Calculated properties

SevenNet-l3i5 (machine-learned potential) run on Zr₂AgZn₆ (P6/mmm), neutral Zr on the Zn site (ZrZn), pure-element reservoirs, 27-atom supercell finished: defect formation energy = 1.10 eV
DFT-r2SCAN run on NaBa₃NbO₆ (R3̄c), neutral Ba self-interstitial (Baᵢ), pure-element reservoirs, 44-atom supercell finished: defect formation energy = 4.23 eV
DFT-r2SCAN run on Pd₅Au (C2/m), neutral Au on the Pd site (AuPd) (site 3 of 3), 36-atom cell, Au-rich growth conditions finished: defect formation energy = -0.18 eV
rVV10 run on Sb₂SeTe₂, neutral Sb vacancy (VSb) (next to 2 Se and 4 Te) in a sheet, pure-element reservoirs, 20-atom supercell (remark: doubtful: it includes the strain energy of another functional's geometry) finished: defect formation energy = 1.82 eV